First-principles data

At the ωB97M-V/SMD//B3LYP-D4 level, the aqueous reaction H3PO4 + Zr(OH)3(OZrF3) → ZrF3(OP(O)(OH)2) + Zr(OH)4 (undissociated molecules at 1 mol/L in pure water, no explicit solvent) (remark: checked against only a few measurements) shows a Gibbs free energy of reaction at 25 °C of 1.6 kJ/mol and a reaction electronic energy of 8.8 kJ/mol. At the ωB97M-V//ωB97X-D3(BJ) level, gaseous SeO2Br (name: bromodioxoselenium) shows a contribution of bromine 4p atomic orbitals to the molecular orbital holding the excess electron in the relaxed anion of 45 %, a contribution of oxygen 2p atomic orbitals to the molecular orbital holding the excess electron in the relaxed anion of 37 %, a contribution of selenium 4p atomic orbitals to the molecular orbital holding the excess electron in the relaxed anion of 8 %, a contribution of selenium 4s atomic orbitals to the molecular orbital holding the excess electron in the relaxed anion of 7 % and an RMS radius of the excess-electron orbital in the relaxed anion of 2.1 Å. At the r2SCAN+rVV10 level, rock salt GaN with Ca on 4.17% of the cation sites and Zr on 4.17% of the cation sites (stress-free, one quasi-random Ga44Ca2Zr2N48 cell) (remark: the same calculation in HSE06 missed its lab check) shows a calculated band gap (counting any defect levels) of 1.19 eV. At the HSE level, a carbon interstitial in monoclinic hafnium dioxide [P2$_1$/c, no. 14] (charge -1, spin 1/2, about C1 symmetry, nucleus: Hf with 7 O at 2.05 to 2.24 Å, 4.79 Å from the atom with the most spin) (remark: this charge is never the stable one; the isotropic part lacks core polarization) shows a ¹⁷⁷Hf principal hyperfine coupling constant (smallest in magnitude) of 9.16 MHz, an intermediate-magnitude principal value of the ¹⁷⁷Hf hyperfine tensor of 9.41 MHz and a largest-magnitude principal value of the ¹⁷⁷Hf hyperfine tensor of 11.9 MHz. According to r2SCAN+rVV10, a freestanding (011)-oriented antipolar Pbca ZrO$_2$ thin film with a thickness of 8 cation layers (indexed on a 10.1 × 5.3 × 5.1 Å cell, with 3 H2O taken up on each face per 74 Å² cell) (remark: the same calculation in HSE06 missed its lab check; sensitive to the arrangement of H; the k-mesh can miss a band edge) has a depth of the bulk valence band maximum below the higher of the two surface vacuum levels of 6.72 eV and an ionisation energy I from bulk E$_v$ at the face with lower E$_{vac}$ of 6.69 eV. According to r²SCAN, magnesia [Fm$\bar{3}$m, no. 225] (in tension along [111], other stresses relaxed) (remark: past the first instability in r2SCAN) has an elastic strain energy per atom under a tensile strain of 47.5% of 1584.7 meV/atom and an elastic strain energy per atom under a tensile strain of 50% of 1705.9 meV/atom. At the LAK with a full core hole on r2SCAN geometries level, an O atom (neighbours Ga at 1.91 Å (which has 5 O), In at 2.23 Å (6 O), In at 2.25 Å (6 O), In at 2.36 Å (5 O)) in amorphous In-Ga oxide (In:Ga = 3:1) (defect-free, quenched sample 1, rearranged to a lower form, 1 eV broadening, energy scale calibrated to ZnO's measured peak) (remark: not checked against measurements; a learned potential made the glass) shows an O K-edge σ$_{abs}$ at peak 1 of 2 of 1.50 Mb and an O K-edge XANES peak height (absolute cross section, 2nd of 2 peaks) of 0.83 Mb. According to r2SCAN+rVV10, Y-doped ferroelectric ZrO$_2$ (Pca21, 12.5% cation substitution, 3.12% of O sites vacant for charge compensation) with dopants filling adjacent (001) cation planes one after another (stress-free, Zr28Y4O62 cell) (remark: the polar phase is strongly distorted) has a tr(ε$_∞$)/3 of 4.88. According to r²SCAN, Si interstitial in a-Ta$_4$N (relaxed from the largest voids, mean over sites) (remark: a learned potential made the glass) has a Bader charge of Si at the saddle point of the lowest-barrier hop of -0.94 e, a Bader volume of Si at the transition state of the easiest hop of 17.4 Å^3, a magnetic moment of Si at the saddle point of the jump with the lowest migration barrier of 0.0 μ_B and a closest-atom distance from Si at the transition state of the lowest-barrier diffusion hop of 2.35 Å. At the LAK on r2SCAN geometries level, an H atom (neighbours Ga at 1.83 Å (which has 5 O), In at 1.88 Å (4 O); nearest O at 2.54 and 2.57 Å) at interstitial H (charge -1; as H on metal; nearest metals Ga at 1.8 Å, In at 1.9 Å, Ga at 2.7 Å, Zn at 3.0 Å and In at 3.1 Å) in InGaZnO$_4$ in the amorphous phase (remark: such values missed their lab check, which had only other elements; a learned potential made the glass; usually not the lowest form at this charge) shows a nuclear quadrupole coupling constant C_Q of ²H of 0.057 MHz and an EFG tensor asymmetry of 0.29. At the r2SCAN+rVV10 level, monolayer H-MoSTe (Te-Mo-S from bottom to top) on monolayer MoSe$_2$ with AbA BaB stacking (sites lettered from the bottom, anions in capitals, strained to a common lattice) (remark: not checked against measurements) shows a valence-band maximum (VBM) at Γ vs. vacuum above the slab of -6.123 eV, a layer-resolved VBM weight (layer 1, numbered bottom to top) of 2 %, a layer-resolved VBM weight (layer 2, numbered bottom to top) of 98 %, a CB edge position (K point) vs. top vacuum level of -5.507 eV, a contribution of layer 1 from the bottom to the conduction band minimum of 100 % and a contribution of layer 2 from the bottom to the conduction band minimum of 0.00 %. At the PBEsol with a finer k-mesh on r2SCAN+rVV10 geometries level, wurtzite GaN(0001) sandwiched between short-circuited N-terminated WN(0001) electrodes (8 cation planes thick, NiAs-type WN strained to fit the film, abrupt single-domain model) (remark: the same calculation in HSE06 missed its lab check; an electrode reconstructed; in GaN, electron barriers came out too high and hole barriers too low) shows an n-type SBH (polarization away from the interface) of 1.23 eV, an n-type Schottky barrier with polarisation pointing towards the interface of 1.32 eV, a hole barrier Φ$_h$ at the interface with negative bound polarization charge of 0.69 eV and a Schottky barrier for holes Φ$_{Bp}$ (P toward the contact) of 0.60 eV. According to GGA-PBEsol, L12 NbRu$_3$ (remark: not checked against measurements) has a spin-summed Fermi surface area of 63.9 Å⁻², an average carrier speed at the Fermi level of 6.31 ×10⁵ m/s and a g(E$_F$), electronic density of states per atom at the Fermi level of 1.05 states/(eV atom). At the r²SCAN level, vacancy-assisted titanium migration in dimolybdenum nitride [I4$_1$/amd, no. 141] (on Mo's site, paired with a vacancy of Mo, rich limits set by the pure elements or spontaneous vacancies, ignoring other compounds) (remark: this method missed its lab check; the host's order may not be its lowest; the perfect host can distort, which makes this less sure; may not be converged with the cell's size; a lower path may be missing; diffusion in real samples may be far faster) shows an activation energy of diffusion with equilibrium vacancies, Mo-rich of 2.99 eV and an activation energy of diffusion with equilibrium vacancies, N-rich of 2.97 eV. At the r²SCAN level, an O atom (bonded to 1 In, 1 Ga and 2 Zn; 3.95 Å from the defect) at an O vacancy holding one H (charge -1; as H on metal; the missing O was bonded to 1 In, 1 Ga and 1 Zn; nearest metals Ga at 1.7 Å, In at 2.1 Å, Zn at 2.5 Å, Ga at 2.9 Å and Ga at 3.1 Å) in a-InGaZnO (In:Ga:Zn = 1:2:1) (remark: not checked against measurements; a learned potential made the glass; it may ionize in a larger cell; metals trap two of the electrons, and in HSE06 such forms are almost never as stable as charge +1; without the cell's charged background, about 0.2 eV higher per unit of positive charge; with the core hole its sign may differ) shows an O 1s binding energy shift in the initial-state approximation, relative to the O mean in the pristine film of -0.49 eV and an initial-state contribution to the O 1s binding energy shift, referenced to the same atom with no defect present of 0.00 eV. According to rev-vdW-DF2, Si(CH$_3$)$_3$ on Pt(111) has a d$_{min}$(Si–Pt), adsorbate Si to surface Pt of 2.38 Å and a d(C–Si) in the adsorbate of 1.88 Å. At the r²SCAN level, H at the Σ7 (321)[-111] symmetric tilt grain boundary in bcc Mo (one solute atom per 0.93 nm²) (remark: not checked against measurements) shows a bulk-to-free-surface segregation energy of an interstitial solute in Mo, solute left as cleaved (negative ⇒ segregation favoured) of -1.28 eV. At the ωB97M-V/SMD//B3LYP-D4 with no outer waters level, the triply charged cation [Ce(C$_2$H$_4$O$_2$)(OH)(H$_2$O)$_7$]³⁺ in water (capped square antiprismatic, singlet, ligand bound by 1 carboxyl O, protonated at carboxyl O; ligand, in any protonation state: acetate) shows an IAO-derived charge on the cerium atom of 1.45 e, an intrinsic atomic orbital charge on the acetate ligand of 0.19 e, a mean q$_{IAO}$ per H₂O ligand of 0.21 e, an IAO fragment charge of the hydroxido ligand of -0.14 e and a charge of the most positive hydrogen atom in the intrinsic atomic orbital basis of 0.443 e. According to r2SCAN+rVV10, ZnO (wurtzite), Cd content 8.33% of cation sites (stress-free, one quasi-random Zn44Cd4O48 cell) (remark: not checked against measurements) has a κ$_⊥$ (static, perpendicular to c, fixed strain) of 9.04 and a static dielectric tensor component ε$_{33}$ at fixed strain of 9.86. According to HSE, an oxygen–carbon defect pair (O$_{N}$–C$_{N}$) in aluminium nitride (in its lowest form at each charge) (remark: not checked against measurements) has a P$_{min}$ (q = 0), lowest principal value of the elastic dipole tensor P$_{ij}$ (P > 0 for expansion) of 3.0 eV, an intermediate eigenvalue of the elastic dipole tensor in charge state 0 (positive for lattice expansion) of 4.3 eV and a highest principal component of the elastic dipole tensor, P$_{max}$ (charge state 0, positive for expansion of the host) of 5.2 eV. According to DFT-LDA, the polar Pca2₁ phase of ZrO$_2$ with 12.5 cat.% Y and 6.25 cat.% Mo (stress-free, one quasi-random Zr26Y4Mo2O64 cell, uniform polarization reversal through the tetragonal structure) (remark: the same calculation in r2SCAN+rVV10 missed its lab check; probably an upper bound; real films switch at far lower fields) has an intrinsic switching field from the maximum slope of the energy path, forward of 12.2 MV/cm and an intrinsic coercive field from the maximum slope of the switching path, backward of 13.0 MV/cm. At the LAK on r2SCAN geometries level, a Zn atom (neighbours O at 1.93, 1.95, 1.97 and 2.07 Å; nearest metal Zn at 2.77 Å; 2.82 Å from the defect) at an O vacancy (charge +1; the missing O was bonded to 1 Ga and 2 Zn; nearest metals Zn at 1.7 Å, Zn at 1.8 Å, Ga at 2.5 Å, Zn at 2.7 Å and Zn at 2.8 Å) in amorphous Ga-Zn oxide (Ga:Zn = 1:5) (remark: not checked against measurements; a learned potential made the glass; the isotropic part lacks core polarization; this form is never the stable one in HSE06) shows a ⁶⁷Zn isotropic hyperfine parameter A$_{iso}$ of -15.7 MHz, a principal value of A(⁶⁷Zn) with the smallest magnitude of -13.4 MHz, a zinc-67 principal hyperfine parameter A of intermediate magnitude of -15.8 MHz and a largest-magnitude principal value of the ⁶⁷Zn hyperfine tensor of -18.0 MHz. According to ωB97M-V//ωB97X-D3(BJ), the gas-phase dissociation tBuBr⁺ (in loosely held pieces) → CH3CBr(CH2)CH3 + H⁺ (parent molecule: tert-butyl bromide) (remark: not checked against measurements) has a D(0 K) of 8.32 eV. According to RPBE//rev-vdW-DF2, CH$_2$C* ⟶ CHC* + H* at the Si-terminated (011) facet of RhSi (MnP structure type, lattice constants b < a < c) (remark: not checked against measurements) has a ΔE$_r$ (each adsorbed species calculated separately) of 0.31 eV. At the HSE level, a phosphorus interstitial in indium(III) phosphide (charge +2, spin 1/2, about C3v symmetry, nucleus: In with 5 P at 2.50 to 2.91 Å, 2.91 Å from the atom with the most spin, mean of 3 alike) (remark: this charge is never the stable one; the isotropic part lacks core polarization) shows a smallest-magnitude principal value of the ¹¹⁵In hyperfine tensor of 82.5 MHz, an A(¹¹⁵In) principal value (second largest in magnitude) of 85.8 MHz and a ¹¹⁵In HFC tensor principal value of greatest magnitude of 88.6 MHz. According to harmonic transition-state theory on RPBE//rev-vdW-DF2, the elementary step CH$_3$N(CH$_3$)CH$_2$CN(CH$_3$)CH$_3$* + O* → CH$_3$N(CH$_2$)CH$_2$CN(CH$_3$)CH$_3$* + OH* on Ni(111) (remark: close to its periodic image, so may depend on the cell's size) has a base-10 logarithm of the per-site forward rate constant in s⁻¹ at 200 °C and unit coverages of -2.7, a base-10 logarithm of the per-site forward rate constant in s⁻¹ at 300 °C and unit coverages of 0.0, a base-10 logarithm of the per-site forward rate constant in s⁻¹ at 400 °C and unit coverages of 1.9 and a lg(k$_{rev}$/s⁻¹) at 300 °C, site-normalised, unit coverages of 1.9. According to r2SCAN-D4//ωB97X-D3(BJ), cleavage of the SiHCl–Cl bond in gas-phase SiHCl$_2$ (remark: not checked against measurements) has a 0 K bond dissociation energy of 3.68 eV. At the ωB97M-V//ωB97X-D3(BJ) level, gas-phase elimination of an atomic fluorine anion from SbFBr⁻ to leave SbBr (remark: not checked against measurements; a ground state's spin is unsure) shows a D(0 K) of 2.70 eV. At the RPBE//rev-vdW-DF2 level, a (110) slab of CuAl [C2/m, no. 12] (outer planes as cut: Cu/Cu/Al/Cu at depths of 0.0/0.4/0.6/1.0 Å, axes: 12.1 × 4.1 × 6.9 Å) (remark: not checked against measurements) shows a workfunction of 4.28 eV. According to PBEsol on r2SCAN geometries, dissolved In in nickel monosilicide [Pnma, no. 62] (rich limits set by the pure elements or spontaneous vacancies, ignoring other compounds) (remark: the same calculation in r2SCAN missed its lab check; this route is in doubt) has a Q (V_Si mechanism, equilibrium, Ni-rich, from the most stable site) of 2.30 eV and an activation energy for Si-vacancy-mediated diffusion at equilibrium under Si-rich conditions, referenced to the most stable site of 3.48 eV. At the r2SCAN+rVV10//rev-vdW-DF2 level, NO* on Co/Si-terminated CoSi$_2$(110) (1.21 nm² cell) (remark: not checked against measurements; a forced packing, past saturation; may be too high, as it was run without spin) shows an average adsorption energy per adsorbate at a coverage of 12.4 nm⁻² (negative if bound) of -1.69 eV. At the ωB97M-V/SMD//B3LYP-D4 level, the aqueous cleavage of the Si-N bond of Si(NHSiH3)3-NH2 (a cluster model of silicon nitride) by H2O2 (keeping its O-O bond) (3 further explicit waters, etchant at 1 mol/L, associative path) (remark: this method missed its lab check; ωB97M-V's Si-N barriers are far below those from measured etch rates) shows a Gibbs free energy barrier at 25 °C (largest rise from the reactants or any preceding minimum) of 54.1 kJ/mol, a log10 of the pseudo-first-order Eyring rate constant per bond in s⁻¹ at 25 °C and 1 mol/L etchant of 3.3 and a log_10 of the per-bond second-order Eyring rate constant (M⁻¹ s⁻¹) at 25 °C in the dilute limit of 3.3.